Calculated properties

compound  space group  case  theory  vacuum work function [eV]
Nb2Ni7  C2/m  (20-1) surface, no spin  DFT-r2SCAN  4.51
Sc3Ni2  R-3  (11-26) surface, no spin  DFT-r2SCAN  3.49
V5P3N  P63/mcm  (11-22) surface  DFT-r2SCAN  4.33
BaCu3Si2  C2/m  (001) surface  DFT-r2SCAN  1.52
ScCuIn2  Cmcm  (130) surface  r2SCAN+rVV10  4.13
CrRu3  P63/mmc  (10-10) surface  DFT-r2SCAN  4.56
LuPtP  P-6m2  (0001) surface  DFT-r2SCAN  2.50
K4Au8Ga  C2/m  (101) surface  DFT-r2SCAN  3.27